Calculated properties

RPBE//rev-vdW-DF2 run on IrSi in Pnma, (102) surface, outer planes as cut: Si/Ir/Ir/Si at depths of 0.0/0.6/1.1/1.7 Å, axes: 5.6 × 3.3 × 6.3 Å (remark: not checked against measurements) finished: specific surface energy = 2.44 J/m²
B2GP-PLYP-D3(BJ)//ωB97X-D3(BJ) run on gas-phase dissociative ionization e⁻ + BMe(OiPr) → BMe⁺ + OiPr + 2 e⁻ (remark: not checked against measurements) finished: thermochemical onset at 0 K = 13.48 eV
scalar-relativistic Hartree-Fock run on an isolated pair of neutral Rb and Rh atoms, lowest electronic state found, spin-unrestricted (remark: unlike r2SCAN's) finished: number of unpaired electrons (n_α − n_β) at r = 0.4 Å = 2, number of unpaired electrons (n_α − n_β) at r = 0.6 Å = 2, number of unpaired electrons (n_α − n_β) at r = 0.7 Å = 2, number of unpaired electrons (n_α − n_β) at r = 2 Å = 2, number of unpaired electrons (n_α − n_β) at r = 2.2 Å = 2
HSE06 run on wurtzite GaN in P63mc, Cu on Ga's site, net spin 1 μB at charge -1 and 0 μB at charge -2 (remark: such values missed their lab check) finished: emission FWHM at 0 K for hole capture in charge state -2 = 0.42 eV
rev-vdW-DF2 run on surface step BH3* + Cl* → BH2* + HCl* on an Mo(110) slab carrying 8.9 preadsorbed Cl atoms per nm², in-plane cell area 1.12 nm² finished: r(B···H) of the scissile bond in the transition structure = 1.73 angstrom, forming H-Cl bond distance at the TS = 1.58 angstrom, TS imaginary mode frequency with a frozen slab (absolute value) = 844 cm^-1, total net Bader charge of the adsorbed species in the TS geometry = -0.95 e, ZPE correction to the forward barrier = -0.14 eV
ωB97X-D3(BJ) run on intermediate of the gas-phase protolysis Ru(EtCp)(dmpd) + HCl → Ru(EtCp)Cl + Hdmpd, singlet, whose only reacting bonds are the old Ru-C and the new H-C; Hdmpd: 2,4-dimethyl-1,3-pentadiene, dmpd: 2,4-dimethylpentadienyl finished: scissile Ru–C bond distance = 2.12 angstrom, ruthenium-carbon bond order from Mayer analysis for the bond that the reaction breaks = 2.61, scissile H–Cl bond distance = 2.09 angstrom, hydrogen-chlorine bond order from Mayer analysis for the bond that the reaction breaks = 0.27, Ru-Cl bond distance (bond that forms during the reaction) = 3.59 angstrom, ruthenium-chlorine bond order from Mayer analysis for the bond that the reaction forms = 0.10
LAK on r2SCAN geometries run on a-InGaZnO (In:Ga:Zn = 4:2:3), O atom (bonded to 1 In, 2 Ga and 1 Zn; 2.98 Å from the defect) at an O vacancy (charge 0; the missing O was bonded to 2 In and 1 Ga; nearest metals Ga at 1.6 Å, In at 1.8 Å, In at 1.9 Å, In at 3.1 Å and Ga at 3.3 Å) (remark: such values missed their lab check; a learned potential made the glass) finished: oxygen-17 quadrupolar coupling C_Q = -3.36 MHz
transition-state theory on rev-vdW-DF2//r2SCAN+rVV10 run on Cu2O(100) with a bridging OH density of 5.6 nm⁻², as a model of the native oxide on Cu, reaction O-[C3H9Si]* + HfCl4 → O-HfCl3* + [C3H9Si]Cl at a full inhibitor layer of (dimethylamino)trimethylsilane (bound by SiMe3(NMe2) + H* → SiC3H9* + C2H7N; 2.8 per nm²), lateral cell area 1.43 nm², under 10 Pa of gas (remark: not checked against measurements; with estimated vibrations) finished: lg(k/s⁻¹) for the reaction starting from the adsorbed state, 250 °C = -10.9